Compound	Symmetry	System	Functional	Result
SrCaMgBi2	Cmc21	-	r²SCAN+rVV10 and r²SCAN	maximum longitudinal piezoelectric stress coefficient 0.35 C/m²; highest longitudinal piezoelectric charge constant d 9.3 pC/N; largest piezoelectric shear constant d 18.0 pC/N; magnitude of the hydrostatic piezoelectric coefficient d_h 1.5 pC/N; piezoelectric voltage constant g_33 maximized over crystal orientation 47.5 mV m/N; maximum thickness-mode electromechanical coupling coefficient k_t² 1.4 %
TiBaO3	C2221, #20	p-type conduction	HSE06 + spin-orbit coupling	thermopower at 900 K for a doping level of 1e+18 cm⁻³ 810 μV/K; thermopower at 900 K for a doping level of 1e+19 cm⁻³ 612 μV/K; thermopower at 900 K for a doping level of 1e+20 cm⁻³ 415 μV/K; thermopower at 900 K for a doping level of 1e+21 cm⁻³ 229 μV/K